When La at the Sr position in orthorhombic antiperovskite Sr3SiO is calculated with a hydrogen-like model (on r2SCAN+rVV10's band mass) (remark: a hydrogen-like estimate), the depth of the deepest CTL from the closest band edge (HSE06 hybrid functional) is 0.00 eV and the La donor level below the conduction band minimum (HSE06) is 0.00 eV.